## DyIrAl₂ (Cmcm)
MACE-MPA-0 (machine-learned potential) results
remark: not the ground state
bulk modulus B_0: 95 GPa

## Au₂ZnGa₃ (Pn3̄m)
optPBE-vdW results
bulk modulus B_0: 55 GPa

## Mg₆S₅Se (C2/m)
HSE06 results
bulk modulus B_0: 78 GPa

## ZnAs₂Te (R3m)
PET-OMAD-S+D3(BJ) (machine-learned potential) results
bulk modulus B_0: 59 GPa

## Sc₅Rh₄Cu (P4/mmm)
SevenNet-0 (machine-learned potential) results
bulk modulus B_0: 138 GPa

## HfSSe (P2)
r2SCAN+D3(BJ) results
bulk modulus B_0: 21 GPa

## IrNi₁₂Ga₃ (P4/mmm)
MACE-MPA-0 (machine-learned potential) results
bulk modulus B_0: 187 GPa

## NaHS (P2₁/m), at the lattice parameters of NaHSe
PBEsol results
bulk modulus B_0: 8 GPa

## RhSBr (P3m1)
LDA results
bulk modulus B_0: 41 GPa

## Mn2In3 (P4/m), on the lattice of Ti2In3
PBEsol results
bulk modulus B_0: 46 GPa

## RuCo₄Ni₃ (Pmm2)
r2SCAN results
remark: doubtful
bulk modulus B_0: 217 GPa

## Zr₂CdAl (P4/mmm), at the lattice parameters of Zr₂ZnAl
r2SCAN results
bulk modulus B_0: 138 GPa